We ran ωB97M-V/SMD//B3LYP-D4 on the aqueous cleavage of the Ge-Si bond of Ge(SiH3)3-SiH3 (a cluster model of SiGe) by HF2⁻ (3 further explicit waters, etchant at 1 mol/L, direct path with no adduct) (remark: this method missed its lab check) and found that its electronic energy ΔE of the prereaction complex referenced to the free reactants is -21.3 kJ mol⁻¹, its electronic energy of the transition state relative to the separated reactants (Si-F forms, Ge-F forms, Ge-Si breaks and H transfer) is 126.4 kJ/mol and its electronic energy change from the isolated reactants to the product complex is -18.0 kJ mol⁻¹.
When HF2⁻ attack on an YF2(H2O)-OY(OH)2(H2O) cluster representing Y2O3 with Y–O bond rupture in aqueous medium (3 additional explicit waters, etchant concentration 1 mol/L, via initial coordination of the entering group to the metal) is calculated with ωB97M-V/SMD//B3LYP-D4 (remark: this method missed its lab check; includes the metal's uptake of water; the metal may hold too few waters; forms with a further bridge, which can be much lower, were left out), the electronic energy ΔE of the prereaction complex referenced to the free reactants is -178.8 kJ mol⁻¹, the ΔE‡_el (separated reactants → TS1, Y-F bond formation) is -166.9 kJ mol⁻¹, the electronic energy of INT1 (scissile bond intact, new group other than water bound to the metal) relative to the isolated reactants is -211.7 kJ mol⁻¹, the TS2 electronic energy referenced to the free reactants (Y-F bond-forming step) is -181.3 kJ mol⁻¹, the Eel(INT2) − Eel(separated reactants) with the bond intact and a new non-H2O ligand on the metal is -228.2 kJ mol⁻¹ and the electronic energy of TS3 (Y-O bond cleavage) relative to the separated reactants is -176.2 kJ mol⁻¹.